First-principles data

| Compound | Space group | Case | Method | Remark | Energy difference ΔE with respect to the FM-initialised solution [meV per Mn atom] |
|---|---|---|---|---|---|
| manganese boride (MnB4) | #71 | ++− spin pattern | HSE12s | doubtful: it includes the strain energy of another functional's geometry | -32.16 |
| Mn3Pt | Pm-3n | spins 120° order | BLYP | doubtful: it includes the strain energy of another functional's geometry | -107.0 |
| Ge2MnSe4 | #12 | ++− spin pattern | PBEsol | doubtful | 12.59 |
| barium manganese nickel arsenide (BaMnNiAs2) | #119 | ++− spin pattern | r2SCAN | doubtful | 20.57 |
| manganese germanide (Mn3Ge) | #221 | 120° magnetic order | PBEsol | doubtful | -25.56 |
| MnNi3Ga2 intermetallic | #164 | ++− spin pattern | PBEsol | doubtful | 4.047 |
| thallium copper manganese chloride (Tl2CuMnCl6) | #12 | magnetic moments in a 120° spiral | PBEsol | doubtful | 79.49 |